{"formula": "interphase-boundary diffusion of Zr along coincidence-matched Cu(111)/β-Si₃N₄(0001)", "case": "matched at 9:1 surface cells, rotated by 0°, Si3N4 strained by -0.3% and -0.3%", "xc": "RPBE", "remark": "the same calculation in r2SCAN missed its lab check; an idealized interface; may depend on the cell's width", "solute segregation energy from the preferred site in bulk copper (negative for binding) [eV]": -1.44}
{"formula": "surface dissociation of Pt(CH₃)₂(cod)* into Pt(CH₃)₂* and cod* on Pt(111)", "case": "cod: 1,5-cyclooctadiene", "xc": "harmonic transition-state theory on RPBE//rev-vdW-DF2", "remark": "it probably has a faster way to split; no saddle, and the path may rise further", "log10 of the reverse rate constant in s⁻¹ at 300 °C, per site at unit coverages": 5.2, "log10 of the reaction probability per incident gas molecule at 300 °C": -9.2}
{"formula": "rutile O₂Sn", "sg": "P4₂/mnm", "case": "Bi substitutional on Sn, net spin 1 μB at charge 0 and 0 μB at charge -1", "xc": "HISS", "remark": "such values missed their lab check", "vertical emission energy for recombination of a conduction band electron with the defect in charge state 0 [eV]": 0.05, "optical ionization energy (vertical) for electron detrapping from charge -1 [eV]": 1.92, "vertical photoluminescence energy for hole capture at charge -1 [eV]": 2.13, "optical ionization energy (vertical) for hole detrapping from charge 0 [eV]": 4.00}
{"formula": "β-N₄Si₃", "case": "pair made of an Al substitutional on Si and a N vacancy defect, on the N site with 3 Si neighbours at a mean 1.73 Å, net spin 0 μB at charge +2 and 1 μB at charge +1", "xc": "HISS + one-dimensional multiphonon theory with HSE06 coupling", "remark": "one charge is never the lowest (negative U); such values missed their lab check badly, and real capture can be far faster", "direct multiphonon hole capture cross-section at 300 K, charge state +1 [cm²]": 5.6e-21}
{"formula": "amorphous In-Ga-Zn oxide (In:Ga:Zn = 2:1:3)", "case": "Zn atom (bonded to 4 O; 2.42 Å from the defect) at an O vacancy (charge +2; the missing O was bonded to 2 Ga and 2 Zn; nearest metals Ga at 2.1 Å, Zn at 2.2 Å, Zn at 2.4 Å, Ga at 2.4 Å and Zn at 3.2 Å)", "xc": "LAK on r2SCAN geometries", "remark": "such values missed their lab check; a learned potential made the glass", "C_Q (e²qQ/h) of ⁶⁷Zn [MHz]": -21.5}
{"formula": "cubic AlAs", "sg": "F-43m", "case": "substitutional Mn on the Al site at the Al core of the undissociated 60° dislocation, Burgers vector 1/2⟨110⟩, line along ⟨110⟩, glide plane (111), core structure: glide set, with a 5/7 ring and a single period, one defect per 16.1 Å of line", "xc": "r²SCAN", "remark": "this method missed its lab check in Si; includes the potential of a charged line, which depends on the cell", "Eb to the dislocation (q = -1, Eb > 0 attractive) [eV]": 0.60}
{"formula": "orthorhombic IrSi", "sg": "Pnma", "case": "vacancy-mediated Pd diffusion, on Ir's site, paired with a vacancy of Ir, axes b < a < c", "xc": "PBEsol on r2SCAN geometries", "remark": "not checked against measurements; an upper bound; activation energies built on it missed their lab check", "activation energy for migration in the [010] direction [eV]": 3.08, "in-plane (100) migration barrier, upper bound [eV]": 3.37, "upper bound on the migration barrier for three-dimensional diffusion [eV]": 3.36, "highest saddle-point energy for solute jumps, relative to the most stable solute–vacancy pair [eV]": 3.08}
{"formula": "amorphous In₂O₃ (a-In₂O₃)", "case": "O atom (neighbours In at 2.08 Å (which has 4 O), In at 2.11 Å (5 O), In at 2.17 Å (6 O)), defect-free, quenched sample 7", "xc": "LAK ΔSCF on r2SCAN geometries", "remark": "not checked against measurements; a learned potential made the glass", "core-electron binding energy shift ΔCEBE of O 1s from the O mean in the defect-free film [eV]": -0.24}